First-principles data

Task: estimate the PBE0@PBE result for monoclinic Al₃Ga₄As₇ (Cm, #8).
Answer: calculated largest gap near EF 2.281 eV and calculated energy gap between occupied and unoccupied states 2.281 eV

Q: What does PBE give for the (001) surface of monoclinic ZrO2 (P21/c) (7.8 Å film)?
A: The electron affinity (EA) is 3.2 eV.
Experimentally, ZrO2 (phase not stated) has an electron affinity of 2.07 eV.

Q: What does MEAM (force field) give for the (0001) face of 4H-silver (d_slab = 4.7 Å)?
A: The E_surf is 0.8 J/m^2.
Experiment gives Ag (Fm-3m) a mean surface energy of 1.14 J/m² (crystal-vapour).

Task: estimate the PBE+D3(BJ) result for Al2NP (R3m).
Answer: calculated VBM–CBM gap 0.0 eV

Task: estimate the PET-OMat-S (machine-learned potential) result for Cr2AsSb (Pmn21).
Answer: min. optical phonon freq. at Γ (imag. as negative) 57.31 cm^-1

Q: What does PBE give for the (110) face of cubic lanthanum hexaboride (Pm3̄m, #221) (d_slab = 8.8 Å)?
A: The calculated VBM–CBM gap is 0.0 eV.

Q: What does LDA give for monoclinic Ti₂N₂O (Cc, #9) (remark: doubtful)?
A: The CBM effective mass is 1.42 m_0.

Task: estimate the SevenNet-l3i5 (machine-learned potential) result for a sheet of MoReS4 (Pmma) (1 layer) (remark: doubtful: it includes the strain energy of another functional's geometry).
Answer: ΔEf -0.7 eV atom⁻¹

Task: estimate the PBEsol result for a neutral vacancy on the molybdenum sublattice (VMo) (site 2 of 2) in hexagonal molybdenum mononitride (P6₃/mmc, #194) (cell size N_atoms = 32).
Answer: average outward breathing displacement of the defect's nearest neighbours 0.004 Å and maximum host-atom displacement 0.091 Å

Task: estimate the LDA result for neutral antisite phosphorus on the nitrogen sublattice (PN) in tetragonal Ga₄NP₃ (P4̄m2, #115) (32-atom host supercell, chemical potentials taken from the elemental phases) (remark: doubtful: it includes the strain energy of another functional's geometry).
Answer: defect formation energy -0.4 eV

Q: What does PBEsol give for a neutral vacancy on the tungsten sublattice (VW) (next to 8 W) in tetragonal W₃Nb (P4/mmm, #123) (Nb-rich limit, 32-atom supercell)?
A: The defect formation energy is 4.9 eV.

Q: What does PBE give for the (111) surface of Co (Fm-3m) (6.1 Å film)?
A: The workfunction is 5.0 eV.
Experiment gives Co (fcc, Fm-3m) a work function of 5 eV.

Q: What does PBEsol give for the (010) surface of Cd2Zn2Se3Te (Cm) (4.2 Å film)?
A: The E_surf is 0.2 J/m^2.

Q: What does PBEsol give for a slab model of the (112̄0) surface of potassium bismuth sulfide (approximately 10 Å thick, with Rb on the outermost K sites)?
A: The electron affinity (EA) is 3.0 eV.

Q: What does r2SCAN give for TiNbW2Al12 (I4/mmm)?
A: The DOS near EF (about ±0.4 eV) is 0.268 states/eV per atom.

Q: What does r2SCAN give for the (311) face of cubic strontium hexaboride (Pm3̄m, #221) (d_slab = 3.8 Å)?
A: The workfunction is 3.7 eV.
In the lab, SrB6 (Pm-3m) shows a work function of 2.67 eV (thermionic emission).